Simulation summary

Ba7GaBi2O2 (I4/mmm) was studied in GGA-PBEsol, where its ΔHf equals -1.38 eV per atom.
Zr2S (P63/mmc, no. 194) was studied in PET-MAD-S 1.6 (machine-learned potential), where its ΔHf equals -1.25 eV per atom.
Lu2NO (R-3m, no. 166) was studied in GGA-PBEsol, where its electronic density of states near the Fermi level (within about 0.2 eV) equals 0.225 states/eV per atom and its average band velocity magnitude at EF equals 8.502 10⁵ m/s.
CaAgSe2 (P4/mmm) was studied in GGA-PBEsol, where its ΔHf equals -0.95 eV per atom.
Sc4RuCo (I422, no. 97) (pressure: 2 GPa) was studied in GGA-PBEsol, where its electronic density of states near the Fermi level (within about 0.2 eV) equals 1.036 states/eV per atom.
Within SevenNet-0 (machine-learned potential), Ca2ScTaO6 (P4/mmm, no. 123) (remark: without LO-TO splitting) is found to have an ω_max(Γ) of 809 cm⁻¹.
ZnHfN2 (P3m1) was studied in PET-OMAD-S+D3(BJ) (machine-learned potential), where its volume per atom equals 11.6 Å³ per atom.
Pd5In (Cmmm, no. 65) was studied in r²SCAN, where its volume per atom equals 15.7 Å³ per atom.
Within SevenNet-l3i5 (machine-learned potential), Pt3ZnPbSb (Amm2, no. 38) is found to have a volume per atom of 20.6 Å³ per atom.
Within PET-OMat-S (machine-learned potential), Cs2HfClBr5 (I4mm) is found to have a volume per atom of 38.7 Å³ per atom.
ZrV2SnSe8 (P-3m1, no. 164) (↑↓↑↓ spin stacking of (0001) planes) was studied in LDA, where its electronic density of states near the Fermi level (within about 0.4 eV) equals 0.530 states/eV per atom and its maximum atom-resolved spin moment equals 1.280 μB.
Within HSE06+D3(BJ), SnH3BrClF (Pnma, no. 62) (remark: without LO-TO splitting) is found to have an ω_max(Γ) of 2031 cm⁻¹.
lanthanum bismuthide (P4/mmm, no. 123) (pressure: 1.5 GPa) was studied in r²SCAN, where its lattice constant a equals 4.259 Å, its unit-cell parameter c equals 3.481 Å, its density equals 9.150 g cm⁻³, its mean nearest-neighbor separation equals 3.478 Å, its shortest Bi–X distance (X in the first shell) equals 3.478 Å and its longest Bi–X distance (X = first-shell neighbor) equals 3.481 Å.
Within HSE, Ba3Al2In4 (C2/m, no. 12) is found to have a calculated band gap Eg of 0.00 eV.
Within GGA-PBEsol, NaIn2GaI4 (P2/m, no. 10) is found to have a compression modulus of 18 GPa.
ordered Zr0.5Ti0.5PdSi (R3m, no. 160) was studied in GGA-PBEsol, where its volume per atom equals 17.4 Å³ per atom.